With transition-state theory on rev-vdW-DF2//r2SCAN+rVV10, we obtain for the reaction N-H* + HfCl4 → N-HfCl3* + HCl on (101) face of α-cristobalite (SiO$_2$) bearing 4.9 NH$_2$ groups per square nanometer (1.63 nm² periodic slab, gas held at 10 Pa) (remark: this method missed its lab check on sticking probabilities; the slab has a lower form; the surface is metastable, as it has a lower form) a lg(r$_{net}$ / s⁻¹) per site, competing pathways excluded, T = 150 °C of -0.4, a lg(r$_{net}$ / s⁻¹) per site, competing pathways excluded, T = 250 °C of 1.0, a lg(r$_{net}$ / s⁻¹) per site, competing pathways excluded, T = 350 °C of 0.6 and a lg(r$_{net}$ / s⁻¹) per site, competing pathways excluded, T = 450 °C of 0.2. Calculations on the reaction [C8H17O3P]H* + RuO4 → [C8H17O3P]ORuO2(OH)* at a full inhibitor layer of octylphosphonic acid (bound by OctPO3H2 + NH2* → PC8H18O3* + NH3; 4.3 per nm²), less one molecule per cell, on amorphous Si$_3$N$_4$ surface with 4.3 NH$_2$ nm⁻² and 4.3 NH nm⁻² (1.16 nm² periodic slab, gas held at 10 Pa) with transition-state theory on rev-vdW-DF2//r2SCAN+rVV10 (remark: not checked against measurements; an unconfirmed saddle; its edge-sharing tetrahedra may be unusually reactive; one patch of a glass that a learned potential made; the reference layer relaxed to a lower form; the slab has a lower form; with estimated vibrations) yield a lg(r$_{net}$ / s⁻¹) per site, competing pathways excluded, T = 150 °C of -8.2, a lg(r$_{net}$ / s⁻¹) per site, competing pathways excluded, T = 250 °C of -6.6 and a lg(r$_{net}$ / s⁻¹) per site, competing pathways excluded, T = 350 °C of -5.5. Calculations on the reaction Ru(PhEt)(Et-chd·H)* + H2 → RuH(PhEt)(Et-chd·H)* + H* (with that H on an atom that held the fragment) on OH-terminated amorphous Al$_2$O$_3$ (7.2 groups/nm²) bearing O-Ru(PhEt)(Et-chd·H)* formed from Ru(PhEt)(Et-chd) and O-H* (1.11 nm² periodic slab, gas held at 10 Pa) with transition-state theory on r2SCAN+rVV10 (remark: not checked against measurements; a by-product's leaving isn't counted; a lower path may exist; a product has no bond to the surface, and might desorb; one patch of a glass that a learned potential made; other bonds change too; the adsorbed and transition states count from slightly different forms of the surface; the product can fall back, so it assumes a further step that takes 1 s; the reference surface relaxed to a lower form; the slab has a lower form; the surface rearranged as it relaxed; with estimated vibrations) yield a lg(r$_{net}$ / s⁻¹) per site, competing pathways excluded, T = 150 °C of -6.0, a lg(r$_{net}$ / s⁻¹) per site, competing pathways excluded, T = 250 °C of -4.1, a lg(r$_{net}$ / s⁻¹) per site, competing pathways excluded, T = 350 °C of -2.9 and a lg(r$_{net}$ / s⁻¹) per site, competing pathways excluded, T = 450 °C of -2.5. With transition-state theory on r2SCAN+rVV10, we obtain for the reaction SiH2(NEt2)2 → SiH2(NEt2)2* (between the inhibitors; SiH2(NEt2)2 = bis(diethylamino)silane) at a full inhibitor layer of (dimethylamino)trimethylsilane (bound by SiMe3(NMe2) → SiC5H14N* + ½ H2; 1.9 per nm²) on clean Ru(0001) (1.57 nm² periodic slab, gas held at 10 Pa) (remark: not checked against measurements; from a constrained structure, not a true saddle; other bonds change too; the inhibitors move aside, over an unknown barrier; the top may be a constrained point on the way into the layer; with estimated vibrations) a lg(r$_{net}$ / s⁻¹) per site, competing pathways excluded, T = 150 °C of -5.2, a lg(r$_{net}$ / s⁻¹) per site, competing pathways excluded, T = 250 °C of -4.8 and a lg(r$_{net}$ / s⁻¹) per site, competing pathways excluded, T = 350 °C of -4.4.